Relaxed structures from a DFT study of Al on Ga's site near the interface of amorphous Al2O3 on amorphous InGaZnO4

They can include metastable forms and reference structures, such as a clean host or a free molecule. Learned potentials proposed many of the starting structures, and made any amorphous part.

A periodic cell (Al53Ga19In20O158Zn20), relaxed in r2SCAN:
270
Lattice="11 0 0 0 11 0 0 0 25.6374" pbc="T T T"
O 7.577 9.484 0.225
Ga 8.303 3.763 0.315
O 0.284 9.928 0.256
In 2.576 3.95 0.499
Zn 6.933 0.255 0.654
Zn 3.548 0.543 0.672
O 5.716 7.199 0.674
Ga 5.699 5.309 1.076
O 8.974 5.335 1.108
In 3.582 7.515 1.077
O 1.394 7.725 1.136
In 9.416 9.088 1.054
O 5.857 3.23 1.174
In 10.955 6.147 1.165
O 3.845 5.391 1.314
O 3.097 2.201 1.649
O 9.087 2.668 1.608
Zn 10.992 2.903 1.644
O 3.356 9.819 1.598
O 0.422 0.982 1.749
Zn 1.479 9.64 1.849
O 0.941 4.478 2.19
O 5.847 0.283 2.347
O 9.673 7.545 2.542
O 8.829 10.591 2.477
Ga 5.821 2.114 2.57
O 6.402 5.548 2.868
Zn 8.465 5.813 2.973
Ga 10.402 0.293 3.1
O 4.3 7.697 3.093
Ga 2.866 2.011 3.445
Zn 8.876 2.869 3.512
O 0.439 9.726 3.522
In 4.29 9.873 3.492
O 1.082 6.711 3.733
O 7.18 2.083 3.829
O 4.62 2.67 3.898
Zn 5.012 4.678 3.986
Ga 1.359 4.866 3.987
Ga 10.764 7.978 3.981
In 7.403 10.905 4.12
O 2.928 0.351 4.182
O 9.388 4.538 4.264
Zn 2.899 7.113 4.3
In 6.045 7.31 4.284
O 1.655 3 4.363
O 10.129 1.457 4.5
O 6.051 9.374 4.451
O 3.232 5.177 4.585
O 7.949 6.87 4.978
Zn 1.632 10.171 5.08
O 2.995 8.823 5.164
Ga 5.765 2.407 5.498
O 6.211 4.219 5.537
O 8.79 10.037 5.469
Zn 0.171 2.925 5.67
O 10.676 8.104 5.786
O 6.63 0.872 5.946
O 0.883 4.891 5.929
In 8.319 4.974 5.973
O 5.092 6.813 6.129
In 2.834 4.04 6.405
In 9.798 0.514 6.482
O 4.197 2.327 6.598
In 8.682 8.205 6.566
Zn 0.309 6.521 6.765
O 0.829 10.705 6.77
O 9.78 2.604 7.047
In 3.909 8.268 6.971
Zn 2.815 0.904 7.122
O 1.556 2.491 7.183
O 4.188 10.369 7.349
Zn 5.708 5.378 7.358
O 9.412 6.289 7.391
O 1.765 7.663 7.643
In 6.396 10.792 7.67
O 7.482 4.411 7.805
O 7.088 8.784 7.793
Ga 0.823 9.267 7.959
O 8.487 0.384 8.148
O 4.057 4.508 8.054
In 8.134 2.538 8.512
O 6.128 1.857 8.645
Ga 4.468 2.695 8.553
In 0.27 3.021 8.782
O 10.175 8.977 8.767
O 3.398 1.149 9.127
Zn 8.55 5.556 9.066
O 4.267 8.278 9.07
O 6.048 6.093 9.256
Ga 3.935 10.161 9.277
O 2.005 9.744 9.376
O 0.002 1.111 9.577
Zn 2.258 7.575 9.608
O 9.477 3.818 9.661
In 6.417 8.125 9.674
O 5.78 10.348 9.812
O 1.702 3.897 9.998
In 9.422 10.881 9.992
Zn 1.723 0.527 10.097
Ga 4.755 5.278 10.276
O 8.448 7.105 10.329
Al 10.044 7.949 10.291
O 4.593 3.412 10.376
O 0.464 6.934 10.408
Zn 6.165 1.237 10.537
O 8.118 1.476 10.567
O 3.249 6.378 10.736
Ga 2.943 3.036 11.164
O 9.888 9.381 11.37
In 1.212 5.309 11.549
O 2.281 1.416 11.686
In 9.166 2.859 11.682
O 3.537 9.361 11.73
Ga 4.344 7.466 11.918
O 5.463 5.866 11.98
O 6.06 8.41 11.963
Zn 7.559 6.268 12.072
O 5.267 1.117 12.193
O 0.028 3.406 12.295
Zn 5.214 10.225 12.328
O 8.1 4.47 12.401
O 2.802 4.228 12.542
O 10.198 0.808 12.686
Ga 0.922 1.516 12.885
Ga 10.586 9.903 13.063
Ga 2.468 9.13 13.243
O 0.732 8.362 13.276
Zn 4.367 4.866 13.412
O 0.411 5.619 13.478
O 3.415 7.41 13.467
Ga 5.914 1.905 13.673
O 7.793 2.09 13.736
O 8.146 7.262 13.688
O 1.373 10.745 13.746
O 5.807 3.693 13.91
Ga 6.738 8.355 13.889
Al 7.652 3.962 14.044
Al 0.041 3.998 14.088
O 6.282 10.118 14.11
O 0.899 2.459 14.39
Al 0.626 7.03 14.451
O 9.506 10.008 14.548
O 9.389 3.79 14.79
In 9.29 1.117 14.881
O 7.275 5.348 15.149
O 3.097 9.305 15.05
O 4.069 5.673 15.303
Al 3.636 7.53 15.302
O 5.663 7.583 15.311
O 5.293 1.404 15.381
Al 8.6 6.534 15.546
O 10.231 7.278 15.456
Al 1.854 10.46 15.545
O 1.944 6.779 15.557
Al 6.179 10.899 15.705
O 3.028 3.397 15.827
Al 5.702 5.71 15.933
Al 9.8 8.949 15.941
O 0.634 4.31 15.963
Al 2.408 5.073 16.024
Al 1.379 2.538 16.104
O 7.807 0.332 16.26
O 2.172 0.979 16.28
O 8.152 8.229 16.253
O 0.428 9.674 16.329
Al 4.56 2.751 16.407
O 10.493 1.939 16.513
Al 9.769 3.681 16.64
O 5.651 4.099 16.837
O 5.518 9.73 16.826
O 8.921 5.282 17.039
Al 6.53 8.202 16.958
O 8.047 2.887 17.187
O 3.847 7.682 17.257
O 6.523 6.396 17.444
Al 7.286 4.461 17.508
O 2.698 10.181 17.728
Al 7.86 1.241 17.783
O 2.437 5.257 17.797
Al 4.147 9.31 17.84
O 4.238 1.904 17.912
O 1.51 2.62 18.036
Al 2.586 1.043 18.136
Al 0.938 9.616 18.054
Al 2.67 6.897 18.34
O 10.297 3.595 18.462
O 6.456 0.582 18.641
Al 10.842 1.847 18.611
O 1.324 7.981 18.55
O 10.163 9.149 18.587
Al 1.133 4.341 18.664
O 6.779 8.529 18.722
O 0.829 0.25 18.802
O 9.278 0.893 18.773
O 0.12 5.788 18.972
Al 9.436 5.096 19.218
Al 7.201 6.799 19.151
O 7.488 4.773 19.279
Al 10.659 7.492 19.294
O 8.931 6.868 19.375
Al 5.079 1.541 19.463
O 4.543 9.353 19.623
Al 9.453 10.368 19.655
Al 6.369 10 19.774
O 3.282 0.918 19.905
O 3.448 6.751 19.925
O 1.902 4.247 20.336
O 0.429 1.965 20.423
O 5.976 2.823 20.447
O 5.948 6.405 20.36
O 7.967 10.236 20.517
Al 0.966 0.244 20.695
Al 4.839 7.782 20.732
Al 6.163 4.64 20.762
O 2.047 9.781 20.849
O 5.532 0.375 20.868
O 9.758 4.717 20.945
Al 3.738 10.494 20.939
O 0.079 7.531 21.028
Al 2.95 5.494 21.056
O 10.426 10.43 21.083
Al 1.3 3.015 21.473
O 6.19 8.799 21.46
O 4.379 4.602 21.641
Al 6.586 1.672 21.81
Al 0.037 5.813 21.793
Al 1.647 8.201 21.772
O 3.605 8.246 22.004
O 1.809 6.301 22.136
Al 7.582 9.635 22.13
O 8.257 2.352 22.253
O 7.186 4.866 22.294
Al 8.868 4.202 22.389
O 0.995 0.52 22.518
O 2.697 2.482 22.504
O 0.438 3.992 22.634
O 3.854 10.939 22.76
Al 4.146 3.396 22.917
Al 10.607 10.277 22.861
O 6.968 0.117 23.003
O 9.055 9.101 22.986
O 5.608 2.416 23.126
O 9.785 5.956 23.092
Al 2.466 0.877 23.302
O 0.77 8.901 23.283
O 5.027 6.452 23.634
Al 4.142 7.92 23.632
Al 6.582 5.769 23.704
Al 5.338 10.836 23.737
Al 9.28 7.484 23.755
Al 8.706 1.738 23.871
O 10.002 0.548 24.194
O 9.316 3.553 24.209
O 7.582 7.177 24.192
Al 0.105 3.951 24.327
O 5.355 9.133 24.257
O 4.063 3.491 24.69
O 2.828 8.059 24.769
O 2.145 0.547 24.963
Al 5.715 2.656 25.017
Al 1.046 8.416 25.014
O 6.701 4.619 25.098
O 5.194 0.82 25.227
O 7.503 1.96 25.18
O 1.001 5.161 25.219
O 10.27 7.68 25.227
Al 6.557 8.227 25.201
O 0.589 2.594 25.351
Al 0.444 0.758 25.51

A periodic cell (Al53Ga19In20O158Zn20), relaxed in HSE06:
270
Lattice="11 0 0 0 11 0 0 0 25.6374" pbc="T T T"
O 7.589 9.467 0.234
O 0.263 9.908 0.243
Ga 8.298 3.739 0.312
In 2.592 3.952 0.501
Zn 6.879 0.219 0.632
O 5.704 7.194 0.632
Zn 3.563 0.534 0.672
Ga 5.698 5.314 1.077
O 8.995 5.314 1.064
In 10.965 6.126 1.137
In 3.588 7.524 1.069
O 1.396 7.703 1.106
In 9.413 9.07 1.081
O 5.866 3.222 1.178
O 3.846 5.402 1.29
O 3.076 2.204 1.631
O 9.07 2.674 1.628
Zn 10.98 2.879 1.629
O 3.346 9.786 1.572
O 0.388 0.951 1.746
Zn 1.472 9.63 1.827
O 0.929 4.463 2.176
O 5.742 0.285 2.254
O 9.687 7.506 2.526
Ga 5.82 2.082 2.561
O 8.841 10.519 2.568
O 6.406 5.572 2.86
Zn 8.461 5.766 2.921
Ga 10.409 0.278 3.135
O 4.348 7.707 3.078
Ga 2.882 2.003 3.43
In 4.323 9.883 3.439
Zn 8.854 2.815 3.545
O 0.446 9.7 3.502
O 1.125 6.702 3.697
O 7.167 1.98 3.821
O 4.633 2.652 3.887
Zn 5.041 4.668 3.993
Ga 1.386 4.856 3.956
Ga 10.79 7.941 3.952
O 2.938 0.328 4.12
O 1.67 2.984 4.349
O 9.293 4.523 4.254
Zn 2.941 7.104 4.277
In 6.069 7.35 4.31
In 7.483 10.893 4.251
O 6.082 9.414 4.396
O 10.115 1.428 4.537
O 3.246 5.161 4.559
Zn 1.653 10.146 5.035
O 7.932 6.924 5.055
O 3.028 8.816 5.142
Ga 5.742 2.379 5.516
O 6.21 4.181 5.529
Zn 0.143 2.899 5.654
O 10.688 8.082 5.742
O 8.804 10.079 5.662
O 0.871 4.87 5.862
O 6.675 0.907 6.033
In 8.264 5.011 5.956
O 5.089 6.822 6.123
In 2.805 4.006 6.349
O 4.158 2.3 6.572
In 9.827 0.508 6.693
Zn 0.331 6.504 6.713
In 8.747 8.211 6.671
O 0.881 10.704 6.743
In 3.917 8.281 6.953
Zn 2.776 0.9 7.097
O 9.757 2.586 7.084
O 1.515 2.509 7.176
O 4.215 10.375 7.315
Zn 5.656 5.384 7.39
O 9.448 6.242 7.354
O 1.802 7.639 7.607
O 7.45 4.443 7.8
O 7.072 8.8 7.827
In 6.448 10.819 7.75
Ga 0.847 9.236 7.889
O 3.997 4.486 7.987
O 8.488 0.414 8.369
In 8.084 2.567 8.531
Ga 4.404 2.713 8.541
O 10.176 8.847 8.544
O 6.076 1.907 8.664
In 0.257 3.03 8.786
Zn 8.593 5.536 9.01
O 3.347 1.155 9.095
O 4.231 8.314 9.057
Ga 3.909 10.201 9.196
O 5.933 6.103 9.294
O 1.988 9.739 9.333
O 10.979 1.077 9.476
O 9.464 3.821 9.641
Zn 2.217 7.593 9.593
In 6.32 8.136 9.649
O 5.699 10.403 9.845
O 1.635 3.941 10.014
Zn 1.686 0.51 10.073
Al 9.982 7.959 10.084
O 8.399 7.103 10.205
In 9.399 0.171 10.387
O 4.482 3.439 10.371
Ga 4.681 5.3 10.353
O 0.403 6.986 10.425
Zn 6.057 1.319 10.563
O 7.99 1.682 10.666
O 3.188 6.425 10.765
Ga 2.825 3.059 11.187
O 9.764 9.328 11.245
In 1.157 5.374 11.6
O 2.158 1.43 11.665
In 9.167 3.024 11.705
O 3.393 9.362 11.844
Zn 7.531 6.353 11.935
O 5.415 5.934 12.019
Ga 4.217 7.518 11.975
O 5.904 8.469 11.966
O 5.227 1.224 12.267
O 10.957 3.692 12.286
O 8.098 4.623 12.431
Zn 5.016 10.329 12.373
O 10.098 1.014 12.537
O 2.798 4.271 12.537
Ga 0.905 1.252 12.977
Ga 9.803 8.92 13.062
O 8.294 7.784 13.213
Ga 2.288 9.12 13.323
Zn 4.344 4.894 13.425
O 0.542 8.287 13.426
O 3.26 7.369 13.514
O 0.554 5.635 13.634
Ga 5.949 2.039 13.701
O 7.809 2.209 13.765
Ga 6.68 8.448 13.781
O 1.508 10.757 13.882
O 5.874 3.841 14.02
Al 0.059 4.013 14.081
Al 7.738 4.097 14.072
O 6.248 10.198 14.077
O 0.878 2.447 14.326
O 9.498 9.975 14.532
Al 0.635 6.992 14.652
In 9.305 1.087 14.751
O 9.42 3.842 14.846
O 7.451 5.604 15.055
O 3.078 9.24 15.111
O 5.729 7.62 15.23
O 4.119 5.704 15.344
Al 3.627 7.516 15.326
O 5.333 1.465 15.387
O 10.184 7.262 15.597
Al 1.91 10.451 15.631
O 1.964 6.773 15.741
Al 6.185 10.938 15.68
O 3.06 3.395 15.807
Al 5.815 5.712 15.835
O 0.671 4.264 16.023
Al 9.809 9.005 16.002
Al 1.382 2.517 16.063
Al 2.447 5.047 16.072
Al 8.626 6.513 16.065
O 7.834 0.322 16.21
O 2.222 1.001 16.304
O 8.175 8.281 16.343
O 10.494 1.882 16.448
Al 4.589 2.774 16.41
O 0.431 9.691 16.37
Al 9.789 3.577 16.66
O 5.732 4.122 16.784
O 5.518 9.762 16.798
Al 6.504 8.235 16.934
O 8.059 2.825 17.239
O 8.924 5.159 17.196
O 3.947 7.672 17.286
O 6.66 6.409 17.364
Al 7.272 4.342 17.623
O 2.709 10.173 17.699
Al 7.898 1.164 17.765
O 2.501 5.213 17.844
Al 4.169 9.319 17.841
O 4.279 1.947 17.922
O 1.519 2.592 18.044
Al 2.618 1.061 18.138
Al 0.963 9.595 18.083
Al 2.717 6.88 18.323
O 10.314 3.528 18.485
O 1.363 7.955 18.548
O 6.48 0.551 18.633
Al 1.146 4.312 18.649
O 10.194 9.111 18.597
Al 10.879 1.805 18.65
O 6.731 8.508 18.711
O 0.858 0.223 18.831
O 9.317 0.833 18.756
O 0.116 5.757 18.903
Al 7.201 6.799 19.15
Al 9.452 5.063 19.211
O 7.46 4.76 19.33
O 8.939 6.846 19.323
Al 10.692 7.453 19.282
Al 5.11 1.525 19.461
O 4.54 9.358 19.623
Al 9.477 10.325 19.663
Al 6.37 9.982 19.785
O 3.328 0.901 19.878
O 3.455 6.745 19.931
O 1.881 4.249 20.343
O 5.945 6.401 20.349
O 0.45 1.935 20.444
O 5.982 2.817 20.445
O 7.983 10.187 20.498
Al 0.966 0.215 20.721
Al 4.838 7.777 20.73
Al 6.149 4.637 20.791
O 2.055 9.77 20.848
O 5.559 0.37 20.866
O 9.766 4.717 20.939
Al 3.743 10.486 20.932
O 0.103 7.488 21.007
Al 2.948 5.487 21.053
O 10.43 10.405 21.096
O 6.191 8.8 21.442
Al 1.302 3.009 21.481
O 4.372 4.584 21.635
Al 6.595 1.677 21.808
Al 0.052 5.791 21.807
Al 1.657 8.183 21.773
O 3.608 8.246 21.999
O 1.82 6.289 22.145
Al 7.586 9.627 22.123
O 8.261 2.353 22.243
O 7.187 4.865 22.302
Al 8.872 4.208 22.391
O 0.998 0.487 22.531
O 2.69 2.468 22.51
O 0.432 3.984 22.633
O 3.856 10.941 22.74
Al 4.144 3.38 22.917
Al 10.602 10.256 22.876
O 6.982 0.115 22.986
O 9.05 9.083 22.98
O 5.611 2.414 23.116
O 9.783 5.95 23.081
Al 2.465 0.861 23.31
O 0.76 8.87 23.274
O 5.038 6.459 23.592
Al 4.151 7.921 23.626
Al 6.582 5.765 23.713
Al 5.345 10.841 23.704
Al 9.283 7.473 23.758
Al 8.703 1.733 23.86
O 9.989 0.532 24.177
O 9.313 3.545 24.196
O 7.587 7.17 24.187
O 5.374 9.139 24.233
Al 0.102 3.915 24.328
O 4.067 3.486 24.683
O 2.835 8.058 24.756
O 2.141 0.529 24.967
Al 5.719 2.657 25.015
Al 1.045 8.4 25.008
O 6.693 4.615 25.101
O 5.186 0.822 25.183
O 7.503 1.958 25.168
O 1.011 5.114 25.213
O 10.268 7.668 25.224
Al 6.565 8.227 25.186
O 0.558 2.556 25.341
Al 0.435 0.735 25.509

A periodic cell (Al53Ga19In20O158Zn20), relaxed in HSE06:
270
Lattice="11 0 0 0 11 0 0 0 25.6374" pbc="T T T"
O 7.577 9.461 0.217
O 0.263 9.903 0.229
Ga 8.304 3.751 0.305
In 2.585 3.947 0.49
Zn 6.908 0.223 0.648
O 5.699 7.193 0.642
Zn 3.543 0.542 0.666
In 9.406 9.067 1.048
Ga 5.687 5.308 1.068
O 8.981 5.323 1.081
In 10.954 6.127 1.148
In 3.577 7.516 1.061
O 1.389 7.705 1.111
O 5.84 3.218 1.171
O 3.835 5.396 1.28
O 3.06 2.204 1.637
O 9.082 2.679 1.611
Zn 10.991 2.879 1.617
O 3.339 9.805 1.581
O 0.389 0.949 1.725
Zn 1.461 9.636 1.82
O 0.923 4.466 2.183
O 5.81 0.281 2.318
O 9.662 7.526 2.518
O 8.811 10.552 2.486
Ga 5.815 2.1 2.565
O 6.378 5.561 2.857
Zn 8.442 5.793 2.937
Ga 10.376 0.279 3.088
O 4.292 7.697 3.071
Ga 2.852 2.011 3.436
Zn 8.857 2.848 3.52
O 0.418 9.713 3.491
In 4.271 9.871 3.464
O 1.073 6.704 3.707
O 7.168 2.039 3.815
O 4.609 2.654 3.883
Ga 10.754 7.964 3.948
Zn 5.006 4.664 3.985
Ga 1.359 4.86 3.967
O 2.907 0.337 4.133
In 7.386 10.899 4.131
O 9.304 4.54 4.263
Zn 2.889 7.105 4.271
In 6.011 7.324 4.288
O 1.646 2.995 4.363
O 6.029 9.381 4.402
O 10.118 1.442 4.488
O 3.22 5.168 4.567
O 7.891 6.893 5.001
Zn 1.612 10.165 5.043
O 2.973 8.816 5.136
Ga 5.708 2.396 5.51
O 6.18 4.196 5.53
O 8.745 10.063 5.509
Zn 0.138 2.944 5.677
O 10.627 8.105 5.741
O 6.583 0.872 5.947
O 0.865 4.901 5.888
In 8.248 4.998 5.956
O 5.058 6.834 6.127
In 2.795 4.034 6.382
In 9.769 0.53 6.494
O 4.146 2.324 6.593
In 8.651 8.215 6.563
Zn 0.284 6.536 6.719
O 0.81 10.72 6.733
In 3.865 8.285 6.945
O 9.739 2.59 7.042
Zn 2.758 0.934 7.118
O 1.503 2.525 7.19
O 4.157 10.387 7.297
Zn 5.646 5.397 7.392
O 9.396 6.298 7.354
O 1.728 7.689 7.623
In 6.381 10.813 7.674
O 7.443 4.438 7.794
O 7.066 8.808 7.805
Ga 0.809 9.3 7.933
O 3.999 4.499 8.008
O 8.451 0.41 8.166
In 8.094 2.556 8.515
Ga 4.42 2.721 8.57
O 6.09 1.894 8.665
O 10.15 9.005 8.699
In 0.246 3.007 8.813
Zn 8.586 5.522 9.017
O 4.208 8.325 9.033
O 3.347 1.162 9.116
Ga 3.896 10.215 9.19
O 5.934 6.116 9.287
O 1.981 9.765 9.354
O 10.98 1.079 9.554
O 9.445 3.786 9.637
Zn 2.212 7.607 9.599
In 6.307 8.142 9.644
O 5.715 10.38 9.779
O 1.646 3.925 10.011
In 9.38 10.919 10.009
Zn 1.688 0.511 10.149
O 8.403 7.084 10.219
Al 9.979 7.939 10.151
O 4.496 3.452 10.377
Ga 4.689 5.31 10.361
O 0.409 6.97 10.421
Zn 6.148 1.229 10.559
O 8.099 1.493 10.598
O 3.203 6.445 10.761
Ga 2.842 3.058 11.193
O 9.756 9.321 11.289
In 1.153 5.357 11.597
O 2.178 1.441 11.716
In 9.191 2.848 11.74
Zn 7.564 6.284 11.947
O 3.384 9.374 11.86
O 5.435 5.944 12.02
Ga 4.223 7.528 11.978
O 5.897 8.491 11.95
O 5.263 1.216 12.24
O 10.94 3.7 12.261
O 8.11 4.526 12.391
Zn 4.994 10.334 12.426
O 2.817 4.298 12.515
O 10.134 1.085 12.786
Ga 0.954 1.275 13.068
Ga 9.796 8.926 13.1
O 8.295 7.753 13.211
Ga 2.291 9.118 13.348
Zn 4.348 4.911 13.43
O 0.548 8.287 13.441
O 3.276 7.366 13.521
O 0.574 5.627 13.645
Ga 5.939 2.045 13.695
O 7.79 2.191 13.776
Ga 6.685 8.431 13.764
O 1.545 10.759 13.928
O 5.871 3.847 14.018
Al 0.06 4.005 14.047
Al 7.755 4.067 14.056
O 6.245 10.18 14.079
O 1.016 2.548 14.339
O 9.484 9.936 14.583
Al 0.649 6.985 14.662
In 9.307 1.068 14.785
O 9.445 3.823 14.841
O 7.474 5.581 15.042
O 3.109 9.232 15.125
O 5.747 7.606 15.225
Al 3.65 7.508 15.334
O 5.323 1.453 15.377
O 4.133 5.7 15.354
O 10.201 7.24 15.614
O 1.981 6.774 15.75
Al 1.948 10.442 15.671
Al 6.187 10.931 15.676
Al 5.835 5.685 15.825
O 3.081 3.408 15.851
Al 9.829 8.977 16.044
Al 1.41 2.533 16.09
O 0.675 4.274 16.116
Al 2.46 5.053 16.099
Al 8.638 6.495 16.064
O 7.828 0.317 16.219
O 2.244 1.006 16.321
O 10.531 1.879 16.45
Al 4.603 2.762 16.42
O 8.191 8.253 16.368
O 0.458 9.672 16.382
Al 9.832 3.58 16.661
O 5.755 4.1 16.779
O 5.533 9.753 16.799
Al 6.512 8.217 16.932
O 8.083 2.809 17.242
O 8.934 5.144 17.2
O 3.964 7.667 17.297
O 6.664 6.39 17.361
Al 7.291 4.321 17.621
O 2.724 10.165 17.697
Al 7.905 1.155 17.773
Al 4.188 9.315 17.845
O 4.299 1.933 17.933
O 2.526 5.219 17.868
O 1.538 2.583 18.07
Al 0.978 9.585 18.093
Al 2.634 1.059 18.151
Al 2.735 6.883 18.338
O 10.321 3.516 18.499
O 6.491 0.539 18.647
Al 1.148 4.313 18.63
O 1.375 7.951 18.569
O 10.194 9.097 18.582
Al 10.89 1.796 18.651
O 6.73 8.492 18.714
O 0.869 0.21 18.839
O 9.329 0.817 18.753
O 0.116 5.752 18.897
Al 7.204 6.782 19.145
Al 9.458 5.051 19.211
O 7.464 4.744 19.331
O 8.94 6.834 19.329
Al 10.693 7.441 19.282
Al 5.121 1.511 19.472
O 4.548 9.352 19.629
Al 9.482 10.31 19.659
Al 6.379 9.969 19.788
O 3.341 0.889 19.887
O 3.465 6.744 19.947
O 1.874 4.252 20.343
O 5.952 6.39 20.352
O 0.45 1.92 20.453
O 5.986 2.806 20.456
O 7.992 10.173 20.502
Al 0.969 0.204 20.724
Al 4.848 7.769 20.735
Al 6.154 4.626 20.788
O 5.57 0.356 20.878
O 9.768 4.709 20.941
O 2.06 9.762 20.853
Al 3.752 10.472 20.942
O 0.104 7.478 21.007
Al 2.95 5.479 21.054
O 10.436 10.384 21.092
O 6.199 8.788 21.45
Al 1.301 3.008 21.473
O 4.374 4.574 21.638
Al 6.597 1.666 21.814
Al 0.057 5.781 21.805
Al 1.66 8.174 21.77
O 3.615 8.249 22.001
O 1.826 6.285 22.149
Al 7.59 9.621 22.128
O 8.26 2.347 22.248
O 7.186 4.855 22.304
Al 8.872 4.202 22.389
O 0.995 0.47 22.537
O 2.688 2.458 22.501
O 0.439 3.982 22.633
O 3.862 10.938 22.75
Al 4.143 3.365 22.912
Al 10.603 10.242 22.873
O 6.99 0.107 22.999
O 9.053 9.076 22.984
O 5.607 2.393 23.124
O 9.785 5.939 23.082
Al 2.464 0.854 23.303
O 0.76 8.857 23.272
O 5.037 6.456 23.604
Al 4.148 7.919 23.627
Al 6.58 5.758 23.711
Al 5.348 10.839 23.719
Al 9.282 7.462 23.753
Al 8.698 1.726 23.864
O 9.987 0.528 24.178
O 9.312 3.542 24.198
O 7.585 7.161 24.186
O 5.366 9.134 24.236
Al 0.1 3.921 24.324
O 4.061 3.474 24.678
O 2.832 8.053 24.758
O 2.139 0.528 24.96
Al 5.714 2.644 25.018
Al 1.041 8.392 25.005
O 6.693 4.612 25.104
O 5.192 0.81 25.212
O 7.501 1.957 25.174
O 1 5.118 25.22
O 10.267 7.657 25.22
Al 6.556 8.216 25.182
O 0.569 2.559 25.33
Al 0.431 0.734 25.491
